Calculated properties

According to RPBE//rev-vdW-DF2, the reaction Ru(C2H5)Cp(CO)2* → Ru(C2H5)(CO)2* + (Cp)* on Ru(10-15) precovered with 8.9 O per nm² (1.69 nm² cell) (remark: the layer rearranges into a higher form than its reference, and a lower one may exist; the layer has a lower arrangement that the search missed; the search may have missed a lower arrangement of the layer; DFT didn't follow the whole path) has an activation barrier relative to the adsorbed reactant of 2.65 eV. According to optB88-vdW//rev-vdW-DF2, the reaction Al(N(CH3)2)Cl* → Al(N(CH3)2)* + Cl* on Al-terminated NiAl(100) (remark: the same calculation in rev-vdW-DF2 missed its lab check) has an activation barrier relative to the adsorbed reactant of 0.51 eV. According to optB88-vdW//rev-vdW-DF2, the dissociation of adsorbed Cp into adsorbed cyclo[CCHCHCHCH] and an adsorbed H atom on Ir(100) (remark: the same calculation in rev-vdW-DF2 missed its lab check) has an activation barrier relative to the adsorbed reactant of 1.32 eV. At the optB88-vdW//rev-vdW-DF2 level, the reaction AlH(hfac)* → AlH* + hfac* on Al/Cu-terminated θ-CuAl2(101) (hfac: hexafluoroacetylacetonate) (remark: the same calculation in rev-vdW-DF2 missed its lab check; the saddle has no imaginary mode on a rigid slab) shows an activation barrier relative to the adsorbed reactant of 1.53 eV.